{"formula": "Rh₂Ni₇", "sg": "Fmmm, No. 69", "xc": "r2SCAN meta-GGA", "bulk elastic modulus [GPa]": 224}
{"formula": "FePdNi6", "sg": "P-6m2", "xc": "EAM (force field)", "bulk elastic modulus [GPa]": 150}
{"formula": "GaAl₄BP₆", "sg": "Cm, No. 8", "xc": "MACE-MPA-0 (machine-learned potential)", "bulk elastic modulus [GPa]": 89}
{"formula": "RbCrSe₂", "sg": "C2/c, No. 15", "xc": "SevenNet-0 (machine-learned potential)", "bulk elastic modulus [GPa]": 11}
{"formula": "Sr2PtAuIn12", "sg": "I4/mmm", "xc": "PET-OMAD-S (machine-learned potential)", "bulk elastic modulus [GPa]": 50}
{"formula": "CoPt3", "sg": "Cmmm", "xc": "EAM (force field)", "bulk elastic modulus [GPa]": 280}
{"formula": "LaHfBiO6", "sg": "P312", "xc": "DFT (PBEsol)", "bulk elastic modulus [GPa]": 125}
{"formula": "MgIn2Se4", "sg": "I-4", "xc": "PET-OMat-S+D3(BJ) (machine-learned potential)", "bulk elastic modulus [GPa]": 31}
{"formula": "CdNi2", "sg": "Pnma", "xc": "r2SCAN meta-GGA", "bulk elastic modulus [GPa]": 147}
{"formula": "ZrTa2Fe3", "sg": "P4/mmm", "xc": "r2SCAN meta-GGA", "bulk elastic modulus [GPa]": 170}
{"formula": "Ni₇Cd", "sg": "Fm-3m, No. 225", "case": "keeping the Ni₇Zn lattice", "xc": "MACE-MPA-0 (machine-learned potential)", "bulk elastic modulus [GPa]": 246}
{"formula": "IrCo2PdGa4", "sg": "R-3m", "xc": "MACE-MPA-0 (machine-learned potential)", "bulk elastic modulus [GPa]": 174}
{"formula": "Sc₆AsN₅", "sg": "P31m, No. 157", "xc": "SevenNet-l3i5 (machine-learned potential)", "bulk elastic modulus [GPa]": 110}
{"formula": "Al5Sb3As2", "sg": "C2", "xc": "r2SCAN meta-GGA", "bulk elastic modulus [GPa]": 63}
{"formula": "RuCo₅", "sg": "Cmmm, No. 65", "xc": "MACE-MPA-0 (machine-learned potential)", "bulk elastic modulus [GPa]": 201}
{"formula": "CoCN₂", "sg": "P6₃/mmc, No. 194", "xc": "DFT (PBEsol)", "bulk elastic modulus [GPa]": 190}
{"formula": "Cd₃Zn₂Te₅", "sg": "R3m, No. 160", "xc": "SevenNet-l3i5 (machine-learned potential)", "bulk elastic modulus [GPa]": 37}
{"formula": "YSi3", "sg": "Pm-3m", "xc": "MACE-MPA-0 (machine-learned potential)", "bulk elastic modulus [GPa]": 105}
{"formula": "TiMnAg₆", "sg": "P4/mmm, No. 123", "xc": "MACE-MPA-0 (machine-learned potential)", "bulk elastic modulus [GPa]": 85}
{"formula": "LaCu2Ga2", "sg": "P4/nmm", "xc": "MACE-MPA-0 (machine-learned potential)", "bulk elastic modulus [GPa]": 71}
{"formula": "Cd4Hg6TeS3Se6", "sg": "Pm", "xc": "MACE-MPA-0 (machine-learned potential)", "bulk elastic modulus [GPa]": 40}
{"formula": "Y₂LuZn₆Al₆", "sg": "Fmmm, No. 69", "xc": "HSE06 hybrid DFT", "bulk elastic modulus [GPa]": 84}
{"formula": "Al₂SbBi", "sg": "R-3m, No. 166", "xc": "DFT (PBEsol)", "bulk elastic modulus [GPa]": 62}
{"formula": "Mo₄Ir", "sg": "I4/m, No. 87", "xc": "DFT (PBEsol)", "bulk elastic modulus [GPa]": 292}